First-principles data

## tetragonal Mg5In4 intermetallic [I4/mmm, no. 139]
r2SCAN meta-GGA results
unscreened free-electron (Drude) plasma energy: 7.51 eV
lowest principal unscreened plasma frequency: 7.45 eV
lowest plasmon energy: 11.36 eV
Q_LSP (−ε′/ε″) at 633 nm: 1.8
solar absorptance at zero transmittance: 13 %
visible transmittance T_vis at a film thickness of 10 nm: 15 %

## CaSO4 [I41/amd]
HSE06 hybrid DFT results
calculated electronic band gap: 8.0 eV

## monoclinic palladium telluride Pd5Te [C2/m, no. 12]
r2SCAN meta-GGA results
ρλ product along the least favorable axis: 15.9 ×10⁻¹⁶ Ω m²

## KMn2O4 [P-1]
r²SCAN+U results
average Bader volume per K atom: 18.6 Å³
average Bader volume per Mn atom: 7.5 Å³
average Bader volume per O atom: 13.9 Å³

## monoclinic C12H8FeN2 [P21/m, no. 11]
r²SCAN+rVV10 results
ratio of bulk to shear moduli (K/G): 2.57
longitudinal sound velocity v_L: 3.39 km s⁻¹
sound velocity v_T (shear mode): 1.72 km s⁻¹
average sound velocity: 1.92 km s⁻¹
Debye temperature: 267 K
minimal lattice thermal conductivity (k_min): 0.83 W/(m·K)

## RbHgTlTe [F-43m]
HSE06 hybrid DFT results
calculated E_g (direct): 1.74 eV
calculated band-gap energy (incl. SOC): 1.15 eV
calculated minimum vertical band gap in the presence of SOC: 1.15 eV

## hexagonal Sc3PdPtIn3 intermetallic [P-6, no. 174]
r2SCAN meta-GGA results
remark: metallic, and in good metals electrons carry most of the heat
ratio of bulk to shear moduli (K/G): 2.15
longitudinal sound velocity v_L: 4.40 km s⁻¹
sound velocity v_T (shear mode): 2.36 km s⁻¹
average sound velocity: 2.63 km s⁻¹
Debye temperature: 287 K
minimal lattice thermal conductivity (k_min): 0.68 W/(m·K)

## monoclinic C5H9Br4FeN2 [P21, no. 4]
r²SCAN+rVV10 results
m_h* along c: 2.3 mₑ
m_h* along a: 21 mₑ

## orthorhombic Y2GeSi2 [Immm, no. 71]
r2SCAN meta-GGA results
interband imaginary permittivity ε″ at 3 eV: 14
interband imaginary permittivity ε″ at 5 eV: 11

## Ca2ZnIn2 [Amm2]
r2SCAN meta-GGA results
closest Zn–In contact distance: 2.72 angstrom
closest Ca–In contact distance: 3.23 angstrom
closest Ca–Zn contact distance: 3.23 angstrom

## K3ErCl6 [P21/c]
r²SCAN+rVV10 results
closest Er–Cl contact distance: 2.57 angstrom
closest K–Cl contact distance: 2.96 angstrom

## monoclinic Mg8Zn2Ga intermetallic [C2/m, no. 12]
r2SCAN meta-GGA results
σ_abs/V for a small spherical nanoparticle in water at λ = 400–700 nm: 6.8 μm²/μm³
σ_abs/V for a small spherical nanoparticle in water at λ = 700–1350 nm: 2.2 μm²/μm³

## monoclinic Li3FeO2F2 [P2/c, no. 13]
r²SCAN+U results
heat of formation: -2.5 eV per atom

## monoclinic barium iridium oxide Ba7Ir6O19 [C2/m, no. 12]
r2SCAN meta-GGA results
electron DOS mass m_de: 5.6 mₑ
effective density of states at the conduction band edge at room temperature: 3.3e+20 cm⁻³
energy of the next same-spin conduction band above the lowest conduction band: 0.16 eV
hole eff. mass: 4.5 mₑ
valence-band density-of-states effective mass: 5.8 mₑ
hole effective density of states (Nv) at room temperature: 3.5e+20 cm⁻³

## trigonal CaTi(PO4)2 [P-3m1, no. 164]
r2SCAN meta-GGA results
average electron effective mass: 1.30 mₑ

## triclinic CdZn2(BO3)2 [P1, no. 1]
r2SCAN meta-GGA results
m_h* at 21° from [1−1−1]: 1.1 mₑ
m_h* at 5° from [01−1]: 2.8 mₑ
m_h* at 6° from [111]: 6.7 mₑ

## tetragonal manganese nickel antimonide MnNi9Sb2 [P4/mmm, no. 123]
r2SCAN meta-GGA results
density of states at the Fermi level with spin-orbit coupling: 0.50 per eV per atom

## Sc2Pd2Ag [C2/c]
r2SCAN meta-GGA results
Sc 3d orbital occupancy per atom: 1.7
band center ε_3d − E_F of occupied Sc states: -2.25 eV
Pd 4d orbital occupancy per atom: 9.3
band center ε_4d − E_F of occupied Pd states: -3.47 eV
Ag 4d orbital occupancy per atom: 9.7
band center ε_4d − E_F of occupied Ag states: -5.48 eV

## monoclinic Sr2Mg3Cu2 intermetallic [C2/m, no. 12]
r2SCAN meta-GGA results
interband imaginary permittivity ε″ at 3 eV: 5.2
interband imaginary permittivity ε″ at 5 eV: 2.2

## monoclinic BaCo2Si2O7 [C2/c, no. 15]
r²SCAN+U results
m_h* at 6° from [10−1]: 5.8 mₑ
m_h* at 29° from [101]: 11 mₑ

## rhombohedral Mg4Ag3Bi intermetallic [R-3m, no. 166]
r2SCAN meta-GGA results
closest Mg–Ag contact distance: 2.75 angstrom
closest Mg–Bi contact distance: 3.08 angstrom

## Na2Li2PaS4 [C2/m]
r²SCAN shifted to the HSE06 gap results
n(589 nm) at 13° from c: 2.06
real part of the refractive index at 589 nm with the electric field 16° off the a axis: 2.13
index of refraction along b at a wavelength of 589 nm: 2.18

## tetragonal Ba2Pt4Sb3As [P-4m2, no. 115]
r2SCAN meta-GGA results
Ba 5d PDOS at E_F (states/eV/Ba atom): 0.48
Pt 5d PDOS at E_F (states/eV/Pt atom): 0.43
Sb 5s PDOS at E_F (states/eV/Sb atom): 0.056
Sb 5p PDOS at E_F (states/eV/Sb atom): 0.56
As 4s PDOS at E_F (states/eV/As atom): 0.093
As 4p PDOS at E_F (states/eV/As atom): 0.45

## Ca3NiPd [P21/m]
r2SCAN meta-GGA results
modulus of rigidity: 16.9 GPa
modulus of elasticity: 44.7 GPa
ν: 0.32
mass per unit volume: 3.80 g/cm³
bulk modulus: 40.3 GPa
universal anisotropy: 1.7